## Sc5O2N3 (space group C2/m)
r2SCAN results
magnetization M: 0.00 μ_B/atom

## weberite-type Gd3NbO7 (space group Cmcm, orthorhombic)
r2SCAN+rVV10, without spin-orbit coupling, averaged at 300 K, over all directions results
⟨m_h*⟩: 2.10 m_e

## Bi4W2TeO15 (space group C2/c)
r2SCAN+U results
formation energy from the elements: -1.71 eV atom⁻¹

## (11-21)-oriented ZrOsB surface (space group P-62m, hexagonal)
r2SCAN results
specific surface energy: 2.86 J m⁻²

## Na5Bi6Te12 (space group P2/m, monoclinic)
r2SCAN+rVV10 results
bulk elastic modulus: 30 GPa

## K2FeAlO4 (space group Pca21, orthorhombic)
r2SCAN+U results
ρ_calc: 3.12 g/cm3
ΔE vs. competing phases: 31 meV per atom

## In2Nb5N6 (space group P-6m2, hexagonal)
r2SCAN results
ρ_calc: 7.75 g/cm3
ΔE vs. competing phases: 139 meV per atom
atomisation energy per atom: 6.00 eV atom⁻¹
density of states at the Fermi energy: 0.32 per eV per atom

## ScIr3Sn2 (space group P6/mmm)
r2SCAN results
volume: 19.6 Å^3/atom

## Y3Ag2Al7 (space group R-3m)
r2SCAN results
bulk elastic modulus: 92 GPa

## Ba2Gd5Sb5Te2 (space group I4/mmm, tetragonal)
r2SCAN results
largest local moment: 7.08 μ_B
saturation magnetisation μ_0M_s: 0.00 T
Fermi-level spin polarization magnitude: 0.00 %
energy by which FM order is favored over the best competing order: -8.9 meV per magnetic atom

## Pd5Au4Sn (space group Cmmm), (151) surface
r2SCAN results
specific surface energy: 1.17 J m⁻²

## (10-10)-oriented Zr2SnC MAX phase surface (space group P63/mmc, hexagonal)
r2SCAN results
specific surface energy: 1.58 J m⁻²

## AgTaF8 (space group P-1)
HSE06 results
calculated E_g: 1.84 eV

## Ga3CrO6 (space group P21/m)
r2SCAN+U results
remark: the magnetic order is undecided
magnetization M: 0.30 μ_B/atom

## (103)-oriented La5Y3O12 surface (space group P1, triclinic)
r2SCAN results
specific surface energy: 1.02 J m⁻²

## ZnCrO4 (space group Cmcm, orthorhombic)
r2SCAN+rVV10 results
calculated E_g: 2.19 eV